Calculated properties

BaPtBi (space group C2/m); r2SCAN+rVV10; Bi 6p electron count per atom (filled states): 4.0; occupied Bi 6p band centre relative to EF: -2.54 eV
LaMgCuP2 (space group P3m1); r2SCAN with spin–orbit coupling; magnitude of the valence-band spin splitting: 0.00 meV; conduction-band spin splitting Δc: 0.00 meV
CrRh8 (space group I4/mmm); r²SCAN; shortest Rh–Rh bond length: 2.64 Å; nearest-neighbour Cr–Rh distance: 2.66 Å
Ag4AuZn5 (space group P4/mmm); r²SCAN; lightness (L*): 84; a*: 12; b* value: 5; CIELAB chroma C*: 13
NbSn (space group P2_13); r²SCAN; zz component of the Nb electric-field-gradient tensor in its principal axis system: 0.73 ×10²¹ V/m²; asymmetry parameter η of the Nb EFG tensor: 0.00; absolute value of the nuclear quadrupole coupling constant of niobium: 5.64 MHz; highest Nb NQR frequency: 0.941 MHz; zz component of the Sn electric-field-gradient tensor in its principal axis system: -12.1 ×10²¹ V/m²; asymmetry parameter η of the Sn EFG tensor: 0.00
TaFeCo2 (space group P4/mmm); r²SCAN; Ta 5d electron count per atom (filled states): 4.1; occupied Ta 5d band centre relative to EF: -3.35 eV; Fe 3d electron count per atom (filled states): 6.7; occupied Fe 3d band centre relative to EF: -2.66 eV; Co 3d electron count per atom (filled states): 7.9; occupied Co 3d band centre relative to EF: -2.03 eV
PdAg4Au7 (space group P-1); r²SCAN; D(EF): 0.25 per eV per atom
LaCo2Ga9 (space group P6/mmm); r²SCAN; E_form: -0.32 eV/atom
CoRh2Ga8 (space group C2/m); r²SCAN; wavelength of the dip in R(λ): 630 nm; reflectance at the dip: 49 %
C13H21ClO4 (space group P-1); r2SCAN+rVV10; zz component of the Cl electric-field-gradient tensor in its principal axis system: 33.1 ×10²¹ V/m²; asymmetry parameter η of the Cl EFG tensor: 0.01; absolute value of the nuclear quadrupole coupling constant of chlorine: 65.3 MHz; highest Cl NQR frequency: 32.7 MHz
Mn3P (space group I-4); r²SCAN; lightness (L*): 77; a*: 1; b* value: 4; CIELAB chroma C*: 4
CaRh2RuO6 (space group R3), 99Ru Mössbauer spectrum; r²SCAN; chemical isomer shift of Ru relative to ruthenium metal: -0.30 mm/s; ruthenium nuclear quadrupole coupling e²Qq: 1.33 mm/s; zz component of the Ru electric-field-gradient tensor in its principal axis system: 17.2 ×10²¹ V/m²
Li3PaSn2Se6 (space group C2/m); r²SCAN; energy offset between the first and second valence bands: 1.03 eV
Sc3ZnGa3Ge2 (space group P-62m); r²SCAN; D(EF): 0.40 per eV per atom
Ag6ClF5 (space group C2/m); HSE; computed band gap: 1.35 eV
ordered ScMg0.75Zn0.25 (space group P4/mmm); r²SCAN; elastic constant C11: 82.6 GPa; elastic constant C12: 43.2 GPa; elastic constant C13: 49.8 GPa; elastic constant C33: 61.9 GPa; elastic constant C44: 63.2 GPa; elastic constant C66: 50.0 GPa
Ni(IO3)2·2H2O (space group Pbca); r2SCAN+rVV10; elastic constant C44: 24.4 GPa; elastic constant C55: 16.1 GPa; elastic constant C66: 19.6 GPa
Li4Pd3Si (space group R32); r²SCAN; D(EF): 0.33 per eV per atom
Ca3LaRhO6 (space group R-3c); r²SCAN; nearest-neighbour Rh–O distance: 2.08 Å; nearest-neighbour La–O distance: 2.40 Å; nearest-neighbour Ca–O distance: 2.48 Å
YAgTeSe (space group P2_1); r2SCAN+rVV10; modulus of rigidity (G): 25.7 GPa; Young modulus: 66.6 GPa; Poisson ratio: 0.30; mass density: 6.27 g/cm³; bulk modulus under hydrostatic loading: 54.2 GPa; universal anisotropy: 0.52
RbNpV2O8 (space group C2/m); r2SCAN+U; computed band gap: 1.24 eV
AuAlS2 (space group Ibam); r2SCAN+rVV10; density of states effective mass of holes: 0.40 mₑ; NV (300 K): 6.5e+18 cm^-3; energy offset between the first and second valence bands: 2.23 eV
Y3Al4Sn2 (space group C2/m); r²SCAN; density of states at the Fermi level with spin-orbit coupling: 0.34 per eV per atom
CuP4I (space group P2_1); r²SCAN; nearest-neighbour Cu–P distance: 2.19 Å; shortest P–P bond length: 2.19 Å; nearest-neighbour Cu–I distance: 2.56 Å
K2PmSmTe4 (space group P2/m); r2SCAN+rVV10; electron band mass: 0.49 mₑ
Fr2MnF6 (space group Fm-3m); r2SCAN+U shifted to the HSE06 gap; E_onset (direct absorption, α = 10/μm): 6.40 eV; coefficient of direct absorption for 589 nm light: 0.00 per μm; η_max of an ideal 0.5 μm thick solar cell (direct transitions only): 0.0 %
NaHF2 (space group Pnnm); r²SCAN; energy offset between the first and second valence bands: 0.00 eV
CaLa2Rh4As3 (space group P-4m2); r²SCAN; unscreened intraband plasma energy: 1.81 eV; lowest bare plasma energy over all polarisations: 1.74 eV; ħω of the lowest plasmon: 13.51 eV; fraction of incident sunlight absorbed by an opaque specimen: 51 %; visible light transmittance of a 10 nm film: 20 %; width of the hyperbolic frequency range: 0.00 eV
Sr3Cr2HfO9 (space group C2); r2SCAN+U shifted to the HSE06 gap; real part of the refractive index for E ∥ b at 589 nm: 2.32; refractive index (589 nm, 38° from c): 2.33; RI at 589 nm (vibration direction 39° from a): 2.85
Y2Pd3AgAl4 (space group P-4m2); r²SCAN; ε′(633 nm): -10; absorptive part ε2 of the complex permittivity for 633 nm light: 8.3
AlCrF6 (space group P-31c); r2SCAN+U; in-plane electron effective mass m*ab: 39 mₑ
NbRhPt4 (space group C2/m); r²SCAN; elastic constant C46: -29.0 GPa